{"compound": "TaN", "space_group": "P-62m", "method": "PW91", "E_form [eV per atom]": -1.24, "observed": "TaN (hexagonal): formation enthalpy = -251 kJ/mol, or -1.3 eV/atom (298 K)"}